a-InGaZnO₄ (cooling rate 270 K/ps), O atom (of a hydroxyl; neighbours Ga at 1.93 Å (which has 4 O), Zn at 2.00 Å (4 O), Ga at 2.29 Å (5 O); H at 0.968 Å; 0.97 Å from the defect) at interstitial H (charge +1; as a hydroxyl; nearest metals Ga at 2.5 Å, Zn at 2.5 Å, Ga at 2.7 Å, Ga at 3.4 Å and In at 3.4 Å)
functional: HSE06 ΔSCF on r2SCAN geometries
remark: a learned potential made the glass; without the cell's charged background, about 0.2 eV higher per unit of positive charge
ΔE_B(O 1s) with respect to the pristine-film O average: 2.49 eV

La₂O₃ on SiO₂ (both amorphous), O atom (bonded to 2 Si at 1.59 to 1.60 Å with an angle of 148°; 5.6 Å into the amorphous SiO2 from the interface) in a stack
functional: r2SCAN ΔSCF on HSE06 geometries
remark: atoms' shifts narrowly missed their lab check; one small model of the interface; includes this model's interface dipole
core-level shift (CLS) of O 1s from its mean binding energy at interior sites of the amorphous La₂O₃: 4.25 eV

α-quartz SiO2 (space group P3221), interstitial Pt, charge +2, atom: O with 2 Si at 1.69 Å and 1 Pt at 2.00 Å, 2.0 Å from the defect
functional: PBEsol ΔSCF on r2SCAN geometries
remark: such values missed their lab check
O 1s core-level binding energy shift from the defect-free crystal: 3.38 eV

hydroxylated monoclinic HfO₂(1̄11) surface (2.3 terminal OH/nm², 2.3 bridging OH/nm²), O atom (in C8H8O2Ru; bonded to C, and to Hf of the surface) of the adsorbed product of the step Ru(chd)(CO)3 → Ru(chd)(CO)2* + CO (chd = 1,3-cyclohexadiene), surface coverage 0.76 nm⁻²
functional: r2SCAN ΔSCF on r2SCAN+rVV10 geometries
remark: not checked against measurements; the product may have lower forms
core-level O 1s binding-energy shift (relative to O bonded to C in gaseous Ru(chd)(CO)3): -1.18 eV
initial-state part of the O 1s shift (relative to O bonded to C in gaseous Ru(chd)(CO)3): 0.02 eV
final-state (screening) part of the O 1s shift (relative to O bonded to C in gaseous Ru(chd)(CO)3): -1.20 eV